Calculated properties

* tetragonal NiW4 in I4/m: r2SCAN lattice constant a 6.846 Å, lattice constant c 3.214 Å, density 17.50 g/cm³, mean distance to the nearest neighbour 2.674 Å, shortest distance from Ni to its first shell of neighbours 2.684 Å, longest distance from Ni to its first shell of neighbours 2.684 Å
* C8H12 in C2/c, at 4 GPa: r2SCAN+D3(BJ) (remark: without LO-TO splitting) highest zone-center phonon frequency 3270 cm⁻¹
* hexagonal MoCr4N3 in P63/mmc: AM05+SOC calculated band gap 0.00 eV
* monoclinic ordered Sr0.25Ca0.75O3 in C2: r2SCAN density 3.268 g/cm³, mean distance to the nearest neighbour 1.694 Å, lattice constant a 13.05 Å, lattice constant b 5.752 Å, lattice constant c 6.122 Å, β of the conventional cell 117.9 °